ZB indium(III) phosphide, Li_i by r2SCAN+rVV10 -> Bader charge of the Li atom in charge state +1 0.87 e
t-zirconium oxide, Li_i by DFT-r2SCAN -> Bader charge of the Li atom in charge state +1 0.87 e
α-TeO2 (P41212), interstitial Li by DFT-r2SCAN -> Bader charge of the Li atom in charge state +1 0.89 e
lithium adatom on a single layer of InSe in vacuum, with no substrate by DFT-HSE06 (remark: such sites, shapes and spins missed their lab check) -> net atomic charge of Li from Bader analysis, charge state -1 0.88 e